1. ordered NbMo0.5W0.5Se4 [No. 25]: PET-OMat-S (machine-learned potential) (remark: doubtful: it includes the strain energy of another functional's geometry) energy of mixing from NbMoSe4 and NbWSe4 in the Pmma structure 0.011 meV/atom